When butanal adsorbed on bare TiN(100) (molecularly adsorbed at 0.86 per nm²) is calculated with vdW-DF2, the length of the shortest adsorbate-to-surface O-Ti bond is 1.85 angstrom. When W(CO)₆* on rutile TiO₂(110) chlorinated with 2.6 on-top and 2.6 bridging Cl per nm² (molecularly adsorbed at 0.87 per nm²) is calculated with r2SCAN+rVV10, the length of the shortest adsorbate-to-surface O-Ti bond is 2.28 angstrom, the largest-magnitude change in W-C bond length on adsorption (signed) is -0.047 angstrom and the largest-magnitude change in C-O bond length on adsorption (signed) is 0.019 angstrom.